## ScN(100) on top of MgS(100)
r²SCAN+rVV10 with HSE06 band edges results
valence offset (film less substrate): 0.87 eV
conduction offset (film less substrate): -2.04 eV

## cubic HfO2(111) on top of LaOS(110)
r²SCAN+rVV10 with HSE06 band edges results
valence offset (film less substrate): -3.04 eV
conduction offset (film less substrate): -0.12 eV

## Cu2O(110) on top of CaSe(100)
r²SCAN+rVV10 with HSE06 band edges results
valence offset (film less substrate): 0.27 eV
conduction offset (film less substrate): -0.63 eV

## SnF3(111) on top of Mg2Si(111)
r²SCAN+rVV10 with HSE06 band edges results
valence offset (film less substrate): -3.43 eV
conduction offset (film less substrate): 0.00 eV

## LiH(100) on top of BaS(100)
r²SCAN+rVV10 with HSE06 band edges results
valence offset (film less substrate): 0.04 eV
conduction offset (film less substrate): 0.93 eV

## Pnma SrSnO3(010) on I-42m Cu2CdGeSe4(001)
r²SCAN+rVV10 with HSE06 band edges results
valence offset (film less substrate): -1.39 eV
conduction offset (film less substrate): 1.35 eV

## MnTiO3(10-14) on top of Ba2HfS4(001)
r²SCAN+rVV10 with HSE06 band edges results
valence offset (film less substrate): -0.54 eV
conduction offset (film less substrate): 1.19 eV

## F-43m ZnSe(100) on Cmcm Sr3Sn2O7(100)
r²SCAN+rVV10 with HSE06 band edges results
valence offset (film less substrate): 1.84 eV
conduction offset (film less substrate): 0.05 eV

## BeO(10-10) on top of ZnCN2(100)
r²SCAN+rVV10 with HSE06 band edges results
valence offset (film less substrate): -1.16 eV
conduction offset (film less substrate): 3.51 eV

## TiPtGe(110) on top of RbErO2(10-14)
r²SCAN+rVV10 with HSE06 band edges results
remark: 4f levels left out
valence offset (film less substrate): 3.21 eV
conduction offset (film less substrate): -0.38 eV

## InGaP2(112) [zincblende (110)] on top of AlAs(110)
r²SCAN+rVV10 results
remark: not checked against measurements
valence offset (film less substrate): 0.20 eV
conduction offset (film less substrate): -0.09 eV

## Fd-3m MgAl2O4(100) on Amm2 BaTiO3(100)
r²SCAN+rVV10 with HSE06 band edges results
valence offset (film less substrate): -1.67 eV
conduction offset (film less substrate): 2.08 eV